Calculated properties

| compound | symmetry | functional | result |
|---|---|---|---|
| Hf<sub>2</sub>Zr<sub>2</sub>O | C2/m | DFT (PBEsol) | formation energy -1.15 eV per atom |
| Li<sub>2</sub>EuSiTe<sub>4</sub> | I-42m | r2SCAN meta-GGA | free path beyond which half of the heat is carried at 300 K by the Boltzmann equation in r2SCAN 11.6 nm; share of the heat-carrying phonons' scattering that is by four-phonon collisions at 300 K by the Boltzmann equation in r2SCAN 13.7 % |
| Hf<sub>3</sub>GaN | Cmcm | r2SCAN+rVV10, from the optical spectrum | plasma energy of the free electrons 4.13 eV |
| PbLu<sub>2</sub>S<sub>4</sub> | Pnma | r2SCAN+rVV10, averaged at 300 K | mean hole mass 1.22 mₑ |